Computed values

r2SCAN predicts that Ba<sub>2</sub>CaSe<sub>3</sub> (#164) has a harmonic average of the effective mass of holes over crystal directions of 0.545 mₑ.
PBEsol gives NaAcSbH (P-6m2) a harmonic average of the effective mass of holes over crystal directions of 0.688 mₑ, a G<sub>VRH</sub> of 29.29 GPa, a VRH Young's modulus of 73.78 GPa, a C<sub>11</sub> of 95.43 GPa and a C<sub>12</sub> of 51.23 GPa.
optB88-vdW gives HfZrSn2S8 (Cm) a harmonic average of the effective mass of holes over crystal directions of 0.916 mₑ.
PBEsol predicts that RbIrTe<sub>2</sub> (#164) has a harmonic average of the effective mass of holes over crystal directions of 1.133 mₑ, a G<sub>VRH</sub> of 28.12 GPa, a VRH Young's modulus of 71.10 GPa, a C<sub>11</sub> of 110.0 GPa and a C<sub>12</sub> of 37.49 GPa.
r2SCAN gives ZnAl4As4Se (R3m) a harmonic average of the effective mass of holes over crystal directions of 0.335 mₑ.
LDA gives Cd<sub>2</sub>Zn<sub>4</sub>SeS<sub>5</sub> (#1) a harmonic average of the effective mass of holes over crystal directions of 0.304 mₑ.
LDA predicts that CaSnAs<sub>2</sub> (#122) has a harmonic average of the effective mass of holes over crystal directions of 0.268 mₑ.
BLYP predicts that Li<sub>2</sub>TaBiO<sub>6</sub> (#146) has a harmonic average of the effective mass of holes over crystal directions of 2.175 mₑ.
EV93 gives MgPb3S4 (P3m1) a harmonic average of the effective mass of holes over crystal directions of 0.980 mₑ.
WC gives Ba<sub>2</sub>AuP (#225) a harmonic average of the effective mass of holes over crystal directions of 0.243 mₑ.
HSE06 predicts that Ba<sub>3</sub>PdO<sub>4</sub> (#139) (remark: doubtful) has a harmonic average of the effective mass of holes over crystal directions of 1.761 mₑ.
vdW-DF2 gives FrCs<sub>3</sub>CuBr<sub>3</sub> (#38) (remark: doubtful) a harmonic average of the effective mass of holes over crystal directions of 2.357 mₑ.